* hexagonal La<sub>2</sub>O<sub>3</sub>, Ge on the La site (GeLa), spin state with total moment 0 μB for defect charge +1 and 1 μB for defect charge 0: HISS (remark: one charge is never the lowest (negative U); the host also self-traps holes; such values missed their lab check) photon energy of vertical emission on hole capture at charge 0, if radiative 2.57 eV
* α-quartz SiO<sub>2</sub>, B–Cu complex (B<sub>Si</sub>–Cu<sub>i</sub>), net spin moment: 1 μB for charge -1, 0 μB for charge -2, metastable defect configuration for charge -1: HSE06 (remark: it has rearranged away from the named sites; one charge is never the lowest (negative U); such energies were too low in their lab check) vertical PL energy, conduction band electron captured by the defect at q = -1 1.91 eV, vertical photoionization energy for electron emission from charge state -2 4.17 eV, photon energy of vertical emission on hole capture at charge -2, if radiative 3.65 eV, Franck-Condon photoionization energy for hole release from charge -1 5.91 eV
* β-Ga2O3 (space group C2/m), N on O's site next to a vacancy of Ga, on the Ga site with 4 O neighbours at a mean 1.84 Å and the O site with 3 Ga neighbours at a mean 1.87 Å, net spin 1 μB at charge +1 and 2 μB at charge 0, in a metastable form at charge +1: HISS (remark: it has rearranged away from the named sites; the same atoms are lower as another defect; one charge is never the lowest (negative U); the host also self-traps holes; such values missed their lab check) photon energy of vertical emission on hole capture at charge 0, if radiative 0.77 eV
* monoclinic ZrO2 (space group P21/c), Au on Zr's site, net spin 0 μB at charge +1 and 1 μB at charge 0: HSE06 (remark: one charge is never the lowest (negative U); such energies were too low in their lab check) vertical PL energy, conduction band electron captured by the defect at q = +1 0.95 eV